Computed values

RPBE//r²SCAN+rVV10 gives the reaction HF(g) → HF(surface, split or whole) on fluorinated anatase TiO2(001), with 4.7 terminal F per nm², after adsorbing 1.6 HF per nm² (1.28 nm² cell) (remark: not checked against measurements; a rebuilt layer, which a real surface needn't reach) a mean reaction energy (from zero up to this coverage) of -0.61 eV and a mean reaction energy (from 0.8 per nm² up to this coverage) of -0.92 eV.